Relaxed structures from a DFT study of the aqueous cleavage of the Ge-Ge bond of GeH(GeH3)2-GeH3 (a cluster model of germanium) by water (helped by H3PO4); 3 further explicit waters

They can include metastable forms and fragments. Learned potentials proposed many of the starting structures.

The reactants' complex (4 Ge, 21 H, 8 O and 1 P atoms, singlet), relaxed in B3LYP-D4 in a continuum of water:
34
pbc="F F F"
Ge 0.149 -2.739 2.276
Ge -1.78 -1.883 1.049
Ge -2.266 0.454 1.541
Ge -1.587 -2.323 -1.342
O 1.569 0.622 2.349
O 2.963 1.873 -0.923
P 1.667 1.065 -1.266
O 0.497 2.087 -1.038
O 1.503 -0.096 -0.211
O 1.737 0.488 -2.632
O -0.521 0.206 -4.137
O 3.148 2.716 1.506
O -1.771 1.473 -2.09
H -0.015 -4.256 2.523
H 0.288 -2.05 3.651
H 1.459 -2.526 1.495
H -3.015 -2.68 1.545
H -1.032 1.364 1.399
H -2.796 0.591 2.985
H -3.355 0.985 0.581
H -1.781 -3.831 -1.616
H -2.674 -1.557 -2.127
H -0.21 -1.912 -1.892
H 1.92 -0.069 2.933
H 0.682 0.823 2.691
H 3.036 2.249 0.026
H -0.423 1.816 -1.398
H 1.492 0.166 0.757
H 0.332 0.251 -3.637
H -0.75 -0.735 -4.151
H 2.706 3.568 1.649
H 2.584 2.048 1.96
H -2.306 0.848 -1.577
H -1.451 0.962 -2.88

The products' complex (4 Ge, 21 H, 8 O and 1 P atoms, singlet), relaxed in B3LYP-D4 in a continuum of water:
34
pbc="F F F"
Ge -0.572 -3.556 1.043
Ge 1.095 -2.371 -0.29
Ge 0.845 -2.457 -2.713
Ge -2.927 0.603 1.577
O 0.87 -0.556 0.035
O 0.602 1.946 -2.667
P -0.814 1.917 -1.976
O -1.894 2.241 -2.931
O -0.786 2.963 -0.793
O -1.01 0.49 -1.35
O 0.786 0.491 2.56
O 1.097 2.771 1.033
O 2.484 1.382 -0.983
H -0.227 -5.058 1.081
H -0.584 -3.005 2.483
H -1.97 -3.378 0.424
H 2.538 -2.673 0.178
H 1.615 -1.283 -3.349
H 1.408 -3.785 -3.253
H -0.643 -2.351 -3.092
H -3.732 1.004 0.33
H -2.208 -0.731 1.332
H -1.897 1.696 1.902
H 0.821 -0.307 0.988
H -0.258 0.107 -0.768
H 1.392 1.74 -2.048
H 1.205 3.569 1.573
H -0.073 2.86 -0.086
H 1.481 0.243 3.19
H -0.049 0.409 3.049
H 0.976 2.024 1.667
H 2.045 0.566 -0.633
H -3.888 0.449 2.772
H 2.274 2.039 -0.287

An intermediate (4 Ge, 21 H, 8 O and 1 P atoms, singlet), relaxed in B3LYP-D4 in a continuum of water:
34
pbc="F F F"
Ge -1.673 0.65 -2.54
Ge -2.406 0.775 -0.209
Ge -1.291 2.109 1.514
Ge -2.5 -2.341 0.262
O 2.339 0.098 3.084
O 0.652 -2.113 0.658
P 1.479 -1.147 -0.146
O 2.845 -0.793 0.617
O 0.664 0.229 -0.16
O 1.868 -1.565 -1.538
O 1.894 2.161 -1.503
O 2.23 0.282 -3.446
O 0.153 -1.529 3.214
H -2.915 0.796 -3.436
H -1.003 -0.71 -2.77
H -0.693 1.802 -2.795
H -3.933 0.656 -0.019
H -0.718 1.18 2.59
H -0.187 2.938 0.847
H -2.361 3.036 2.123
H -2.077 -2.854 1.634
H -4.01 -2.204 0.064
H -1.743 -2.855 -0.955
H 1.51 -0.423 3.241
H 2.051 1.023 3.049
H -1.965 -0.777 0.384
H 2.697 -0.438 1.543
H 1.13 0.985 -0.624
H 2.759 2.374 -1.12
H 2.09 1.586 -2.288
H 1.434 0.284 -3.998
H 2.078 -0.439 -2.775
H 0.273 -1.763 2.252
H -0.667 -1.013 3.245

An intermediate (4 Ge, 21 H, 8 O and 1 P atoms, singlet), relaxed in B3LYP-D4 in a continuum of water:
34
pbc="F F F"
Ge -1.304 -1.389 1.906
Ge -2.384 0.292 0.504
Ge -3.527 2.138 1.614
Ge 1.036 2.348 1.803
O 1.96 2.808 -1.53
O 2.973 0.449 -1.608
P 2.003 -0.691 -1.169
O 2.123 -0.874 0.4
O 2.646 -1.977 -1.745
O 0.587 -0.455 -1.606
O -1.1 -2.622 -1.891
O -0.961 1.212 -0.434
O 1.192 -4.051 -1.789
H -0.264 -0.698 2.803
H -2.398 -2.029 2.782
H -0.631 -2.472 1.049
H -3.127 -0.274 -0.72
H -2.717 2.571 2.847
H -4.921 1.654 2.05
H -3.664 3.315 0.633
H 2.166 3.434 2.046
H 1.952 1.086 2.168
H 0.34 2.452 3.221
H 1.454 2.817 -0.687
H 1.289 2.923 -2.222
H 2.571 1.394 -1.603
H 1.91 -0.085 0.955
H 2.062 -2.839 -1.768
H -1.601 -2.712 -1.065
H -0.578 -1.794 -1.774
H -0.333 1.72 0.215
H -0.346 0.566 -0.933
H 1.312 -4.56 -2.606
H 0.279 -3.657 -1.847
